Computed values

According to DFT-r2SCAN, the hexagonal BeWN$_2$(0001) surface (space group P6$_3$mc) (remark: may be polar) has a surface energy of 2.68 J/m2.
According to DFT-r2SCAN, orthorhombic Zn$_2$Al$_2$O$_5$ (space group Pmc2$_1$) has an energy of formation of -2.56 eV/atom.
According to r2SCAN+rVV10, chalcopyrite BeSiAs$_2$ has a bulk modulus of 86 GPa.
According to the RPA on the rivals' mixture (on r2SCAN's orbitals), LiZn2ScS4 (space group P-3m1) has an energy above the rivals' mixture by the RPA of 52 meV per atom.